{"formula": "gas-phase dissociation TeMe(NHMe)⁺ → TeMe + NHMe⁺ (rearranged)", "xc": "ωB97M-V//ωB97X-D3(BJ)", "remark": "not checked against measurements", "dissociation energy (T = 0 K) [eV]": 0.48}
{"formula": "the gas-phase dissociation (CF3)2CHOH⁻ (rearranged) → CF3CHCF3 + OH⁻", "case": "parent molecule: hexafluoroisopropanol", "xc": "ωB97M-V//ωB97X-D3(BJ)", "remark": "not checked against measurements", "dissociation energy (T = 0 K) [eV]": 2.52}
{"formula": "gas-phase reaction IrH(PF3)⁻ → IrH⁻ + PF3", "xc": "ωB97M-V//ωB97X-D3(BJ)", "remark": "not checked against measurements; includes a large, rough spin-orbit shift", "dissociation energy (T = 0 K) [eV]": 3.21}
{"formula": "gas-phase H-loss channel [SiH(NH2)]⁺ → [Si(NH2)]⁺ + H", "xc": "ωB97M-V//ωB97X-D3(BJ)", "remark": "not checked against measurements", "dissociation energy (T = 0 K) [eV]": 1.39}
{"formula": "the gas-phase dissociation AlMe3(C2H4)⁺ → AlMe2(C2H4) + CH3⁺", "xc": "ωB97M-V//ωB97X-D3(BJ)", "remark": "not checked against measurements", "dissociation energy (T = 0 K) [eV]": 4.12}
{"formula": "gas-phase Cl-loss channel [SiCl(OH)3]⁺ → [Si(OH)3]⁺ + Cl", "xc": "ωB97M-V//ωB97X-D3(BJ)", "remark": "not checked against measurements", "dissociation energy (T = 0 K) [eV]": 0.77}
{"formula": "gas-phase dissociation GaH3(thf)⁺ → GaH2(thf) + H⁺", "case": "thf: tetrahydrofuran", "xc": "ωB97M-V//ωB97X-D3(BJ)", "remark": "not checked against measurements", "dissociation energy (T = 0 K) [eV]": 8.30}
{"formula": "SiHFCl2⁻(g) → SiFCl2(g) + H⁻(g)", "xc": "ωB97M-V//ωB97X-D3(BJ)", "remark": "not checked against measurements", "dissociation energy (T = 0 K) [eV]": 3.51}
{"formula": "gas-phase dissociation Nb(NtBu)(NEt2)2⁻ → Nb(NEt2)2 + NtBu⁻", "xc": "ωB97M-V//ωB97X-D3(BJ)", "remark": "not checked against measurements", "dissociation energy (T = 0 K) [eV]": 5.56}
{"formula": "gas-phase dissociation AlH(SiMe3)⁻ → AlH + SiMe3⁻", "xc": "ωB97M-V//ωB97X-D3(BJ)", "remark": "not checked against measurements", "dissociation energy (T = 0 K) [eV]": 1.75}
{"formula": "the gas-phase dissociation Mo(C4H6)(CO)3⁺ → Mo(C4H6)(CO)2 + CO⁺", "case": "ligand: butadiene", "xc": "ωB97M-V//ωB97X-D3(BJ)", "remark": "not checked against measurements", "dissociation energy (T = 0 K) [eV]": 8.76}
{"formula": "AsO2(OH)⁻(g) → AsO(OH)(g) + O⁻(g)", "xc": "ωB97M-V//ωB97X-D3(BJ)", "remark": "not checked against measurements", "dissociation energy (T = 0 K) [eV]": 3.66}